Calculated properties

amorphous Fe67B15Mo10Al8; DFT (r2SCAN) (remark: a learned potential made the glass; this method failed its lab check); phonon thermal conductivity at 300 K: 0.85 W/mK
Fe75.8Nb2Ag0.2Si13B9 glass; DFT (r2SCAN) (remark: a learned potential made the glass; this method failed its lab check); phonon thermal conductivity at 300 K: 0.87 W/mK
Co74Sc13Ge13 glass; DFT (r2SCAN) (remark: a learned potential made the glass; this method failed its lab check); phonon thermal conductivity at 300 K: 0.83 W/mK
Fe63Co19B18 glass; DFT (r2SCAN) (remark: a learned potential made the glass; this method failed its lab check); phonon thermal conductivity at 300 K: 0.98 W/mK